DFT results

Within a learned potential (on structures that it relaxed and DFT didn't), Ni5Al3Si7 (C2) (ion: H, by: interstitial, directions: 1) is found to have a MLFF-predicted migration energy Em of H_i along the easiest route of 0.26 eV.